First-principles data

r2SCAN+rVV10 run on K4Mg3Rb2Se6Si3Te6 (space group No. 35) finished: density = 3.99 g/cm³, energy above competing phases = 17 meV/atom, cohesive energy = 3.39 eV/atom
r2SCAN+rVV10 run on Cd3Al2F12 (space group Ia-3d) finished: density = 5.05 g/cm³, energy above competing phases = 64 meV/atom, cohesive energy = 4.42 eV/atom
r2SCAN+rVV10 run on LiP15Si9W4 (space group No. 36), non-spin-polarized finished: density = 4.47 g/cm³, cohesive energy = 4.82 eV/atom
r2SCAN+rVV10 run on CsHf2Sc5Te12 (space group No. 147) finished: density = 5.31 g/cm³, energy above competing phases = 32 meV/atom, cohesive energy = 4.57 eV/atom
r2SCAN+rVV10 run on Ba9Sb2Te6 (space group R-3) finished: density = 4.72 g/cm³, energy above competing phases = 86 meV/atom, cohesive energy = 4.20 eV/atom
r²SCAN run on CuIr6Sc (space group No. 225) finished: density = 18.18 g/cm³, cohesive energy = 6.52 eV/atom, states at Fermi level = 1.077 per eV per atom
r²SCAN run on Al8Nd3O48Sr13Ta8 (space group No. 1) finished: density = 7.03 g/cm³, energy above competing phases = 57 meV/atom
r2SCAN+rVV10 run on Sr2Eu2Te3 (space group R-3m) finished: density = 5.33 g/cm³, energy above competing phases = 79 meV/atom, cohesive energy = 3.96 eV/atom, states at Fermi level = 0.40 per eV per atom
r²SCAN run on Nb6Si5 (space group No. 68) finished: density = 6.36 g/cm³, energy above competing phases = 230 meV/atom, cohesive energy = 6.07 eV/atom, states at Fermi level = 0.54 per eV per atom
r²SCAN run on HoPd2Si (space group Pnma) finished: density = 9.76 g/cm³, energy above competing phases = -6 meV/atom, states at Fermi level = 0.33 per eV per atom
r²SCAN run on Be5Cu15Mg13 (space group No. 8) finished: density = 4.64 g/cm³, energy above competing phases = 36 meV/atom, cohesive energy = 3.11 eV/atom, states at Fermi level = 0.30 per eV per atom
r2SCAN+rVV10 run on As23Se24TcTe24 (space group No. 1) finished: density = 5.47 g/cm³, energy above competing phases = 59 meV/atom, cohesive energy = 2.84 eV/atom, states at Fermi level = 0.00 per eV per atom